Calculated properties

| Compound | Space group | Functional | Index of refraction | Birefringence δ | measured |
|---|---|---|---|---|---|
| La2TaON3 | I4mm | PBEsol, of the electrons alone, at long wavelengths | 3.183 | 0.521 | - |
| LiBBr4 | Cmcm | r²SCAN, of the electrons alone | 1.794 | 0.059 | - |
| CsCdNbTe4 | I-4 | r²SCAN, of the electrons alone, at long wavelengths | 2.475 | 0.229 | - |
| Ba2YAsO6 | Fm-3m | PBEsol, of the electrons alone, at long wavelengths | 2.127 | 0.000 | - |
| Na2BeCl4 | Pc | r²SCAN, of the electrons alone, at long wavelengths | 1.554 | 0.016 | - |
| SrLaScO4 | Cmcm | r²SCAN, of the electrons alone, at long wavelengths | 2.123 | 0.170 | - |
| defect chalcopyrite ZnGa2S4 | I-4 | r²SCAN, of the electrons alone | 2.347 | 0.023 | - |
| LiMgPO4 | I-4 | r²SCAN, of the electrons alone, at long wavelengths | 1.527 | 0.014 | - |
| Tl2WO4 | P-3m1 | r²SCAN, of the electrons alone, at long wavelengths | 1.999 | 0.011 | Tl2WO4 (phase not stated): refractive index 2.08 (at 589 nm) |
| Rb2NaLu3F12 | P21/m | r²SCAN, of the electrons alone, at long wavelengths | 1.418 | 0.010 | - |
| Rb4Ta3SbO12 | R-3m | r²SCAN, of the electrons alone, at long wavelengths | 1.987 | 0.072 | - |
| Li2BeCl4 | I-42m | r²SCAN, of the electrons alone, at long wavelengths | 1.560 | 0.006 | - |
| CsBa2Nb3O10 | P4/mmm | r²SCAN, of the electrons alone, at long wavelengths | 2.099 | 0.170 | - |
| Ac2MgZrO6 | P21/m | r²SCAN, of the electrons alone, at long wavelengths | 2.069 | 0.032 | - |
| BaTeO3 | R3m | r²SCAN, of the electrons alone, at long wavelengths | 2.113 | 0.115 | - |
| SrC4O4 | I4/mcm | r²SCAN, of the electrons alone, at long wavelengths | 1.767 | 0.174 | - |